Crystal  Case  Method  Remark  Result
amorphous In-Ga-Zn-O (In:Ga:Zn = 2:3:1)  O atom (bonded to 2 In and 1 Ga; to 3 In and 1 Ga without the defect; 2.64 Å from the defect) at an O vacancy (charge 0; the missing O was bonded to 3 In and 1 Ga; nearest metals In at 1.7 Å, In at 2.3 Å, Ga at 2.5 Å, Ga at 2.8 Å and In at 2.8 Å)  LAK on r2SCAN geometries  such values missed their lab check; a learned potential made the glass  ¹⁷O QCC (C_Q) 3.80 MHz
amorphous Ga-Zn mixed oxide with a molar Ga-to-Zn ratio of 5:1  O atom (bonded to 3 Ga; 2.88 Å from the defect) at interstitial H (charge +1; as a hydroxyl; nearest metals Ga at 2.3 Å, Ga at 2.4 Å, Ga at 2.5 Å, Ga at 2.6 Å and Ga at 3.4 Å)  LAK on r2SCAN geometries  such values missed their lab check; a learned potential made the glass; includes a lasting rearrangement of the glass  ¹⁷O QCC (C_Q) 6.08 MHz
amorphous In-Ga mixed oxide with a molar In-to-Ga ratio of 2:1  O atom (bonded to 1 In and 2 Ga; 3.59 Å from the defect) at an O vacancy (charge +2; the missing O was bonded to 2 In and 1 Ga; nearest metals Ga at 2.0 Å, In at 2.3 Å, In at 2.6 Å, Ga at 2.9 Å and Ga at 3.7 Å)  LAK on r2SCAN geometries  such values missed their lab check; a learned potential made the glass; the sign means little, as η is near 1  ¹⁷O QCC (C_Q) -3.62 MHz
amorphous In-Ga-Zn oxide (In:Ga:Zn = 1:4:1)  O atom (bonded to 3 In and 1 Ga; 2.66 Å from the defect) at interstitial H (charge -1; as H on metal; nearest metals Ga at 1.6 Å, Ga at 1.6 Å, Ga at 2.5 Å, Ga at 3.1 Å and Ga at 3.3 Å)  LAK on r2SCAN geometries  such values missed their lab check; a learned potential made the glass; usually not the lowest form at this charge; includes a lasting rearrangement of the glass  ¹⁷O QCC (C_Q) 1.97 MHz
amorphous In-Ga mixed oxide with a molar In-to-Ga ratio of 1:5  O atom (bonded to 1 In and 2 Ga at 1.86 to 2.04 Å), melt-quench model no. 7, without defects  r2SCAN with semicore states  such values missed their lab check; a learned potential made the glass  ¹⁷O QCC (C_Q) 5.19 MHz
amorphous Ga-Zn mixed oxide with a molar Ga-to-Zn ratio of 2:1  O atom (bonded to 3 Ga; to 4 Ga without the defect; 2.69 Å from the defect) at interstitial H (charge +1; as a hydroxyl; nearest metals Ga at 2.4 Å, Ga at 2.6 Å, Zn at 2.6 Å, Ga at 2.6 Å and Zn at 3.2 Å)  DFT (r2SCAN)  such values missed their lab check; a learned potential made the glass  ¹⁷O QCC (C_Q) 4.05 MHz; EFG asymmetry parameter η 0.49
amorphous Ga-Zn mixed oxide with a molar Ga-to-Zn ratio of 1:1  O atom (bonded to 4 Zn; 3.97 Å from the defect) at interstitial H (charge -1; as H on metal; nearest metals Zn at 1.7 Å, Zn at 1.8 Å, Ga at 3.0 Å, Ga at 3.1 Å and Ga at 3.1 Å)  HSE06 on r2SCAN geometries  such values missed their lab check; a learned potential made the glass; usually not the lowest form at this charge  ¹⁷O QCC (C_Q) -2.39 MHz